methylated silica glass (SiCOH) with three Si atoms per methyl group (simulation cell Si30C10O55H30), reaction Si-O + H2O → Si-OH + H-O of one molecule with one Si-O bond, site selected as typical, Si–O distance 1.6 Å, first shell of 4 O for the attacked Si and 2 Si for the leaving O, Si–O–Si = 164°; transition-state theory on r2SCAN+rVV10 (remark: not checked against measurements; the glass is a bond-switching model; may be several orders of magnitude too high; a higher saddle may lie on the way; no tunnelling or back reaction); log10 of the rate constant in s⁻¹ (once the molecule is beside the bond, 25 °C): -20.3; log10 of the rate per bond in s⁻¹ (in equilibrium with the gas at 1 bar, 25 °C): -21.7
gas-phase reaction HfCl3(NHtBu) → HfCl3(NH2) + Me2C=CH2; transition-state theory on CCSD(T)//PBE0-D3(BJ) (remark: not checked against measurements); log10 of the high-pressure rate constant in s⁻¹ (200 °C): -16.4; log10 of the high-pressure rate constant in s⁻¹ (300 °C): -11.0; log10 of the high-pressure rate constant in s⁻¹ (400 °C): -7.2
Ge(100)-p(2×2) (clean, buckled dimers), C atom (in C2H5; bonded to 3 H and C) of reacted ZnEt2 (split into C2H5Zn (on Ge) and C2H5 (on Ge)), adsorbed at an areal density of 0.78/nm²; HSE06 ΔSCF on r2SCAN+rVV10 geometries (remark: not checked against measurements; other products may be lower); core-level C 1s binding-energy shift (relative to C bonded to 3 H and C in gaseous ZnEt2): -0.91 eV
gas-phase reaction Al(MeCp)(CH3)2 → AlH(CH3)2 + cyclo[C(CH2)CHCHCHCH]; r2SCAN+rVV10//PBE0-D3(BJ) (remark: the same calculation in ωB97M-V missed its lab check on main-group barriers; the saddle lies below the separated products; a bond opens before this saddle, over an unknown barrier); activation enthalpy at 298 K (one step): 168.5 kJ/mol